Formula & Space group & System & Functional & Remark & Bulk modulus [GPa] & measured \\
\hline
Cu1 O4 Y2 & I4/mmm & at the lattice parameters of Ce$_{2}$CuO$_{4}$ & MACE-MPA-0 (machine-learned potential) & - & 121 & - \\
Xe & P63/mmc & - & rVV10 & - & 6 & bulk modulus = 4.3 GPa (hcp, high-pressure phase) \\
Ni6 Si1 Ta1 & P4/mmm & - & PET-OMat-S (machine-learned potential) & - & 219 & - \\
Fe6 Si1 Sn1 & R$\bar{3}$m & - & SevenNet-l3i5 (machine-learned potential) & - & 158 & - \\
N1 S2 & P$\bar{1}$ & at p = 4.5 GPa & rVV10 & - & 55 & - \\
Hf1 Sc3 Zn4 & P4/mmm & - & MACE-MPA-0 (machine-learned potential) & - & 70 & - \\
Al7 P5 Sb2 & R3m & - & SevenNet-0 (machine-learned potential) & - & 72 & - \\
Cd2SSe & P3m1 & - & DFT (r2SCAN) & - & 56 & - \\
C4 Mg1 N8 Zn3 & R$\bar{3}$m & - & DFT (r2SCAN) & - & 120 & - \\
Co2 Ir1 Mn3 Si6 & C2/m & - & DFT (PBEsol) & - & 247 & - \\
Al4 Nb1 Ru5 & P4/mmm & - & HSEsol & - & 243 & - \\
Au1 Cu1 Zn4 & C2/m & - & DFT (PBEsol) & - & 125 & - \\
ReAl & Pm-3m & on the lattice of MnAl & DFT (PBEsol) & - & 390 & - \\
Cl6 Sn1 Zn1 & R$\bar{3}$ & - & PET-MAD-S 1.6 (machine-learned potential) & - & 35 & - \\
Bi1 Ga1 Hf2 Ni2 & P$\bar{4}$m2 & at the lattice parameters of Hf$_{2}$Pt$_{2}$GaBi & DFT (r2SCAN) & - & 65 & - \\
Hf4 S3 Se5 & Pm & - & PET-MAD-S 1.6+D3(BJ) (machine-learned potential) & - & 34 & - \\
Zn2SnTe3 & P-3m1 & - & DFT (PBEsol) & - & 59 & - \\
Hg1 In1 P1 Te1 & R3m & - & SOGGA & - & 54 & - \\
Fe6 Ni7 Pt1 & P4/mmm & - & PET-OMat-S (machine-learned potential) & - & 184 & - \\
Al1 O1 Zr2 & P6$_{3}$/mmc & at the lattice parameters of Ti$_{2}$AlO & hybrid DFT (HSE06) & - & 344 & - \\
Lu2O & P-3m1 & - & SevenNet-l3i5 (machine-learned potential) & - & 71 & - \\
Al1 Cu3 Pt4 & I4/mmm & - & EAM (force field) & doubtful: it relaxed to a cell whose proportions differ from the given one's by over 8% & 193 & - \\
C3 Ta2 W2 & C2/m & - & hybrid DFT (HSE06) & - & 329 & - \\
Al1 Nb2 & I4/mmm & at the lattice parameters of Nb$_{2}$In & DFT (r2SCAN) & - & 95 & - \\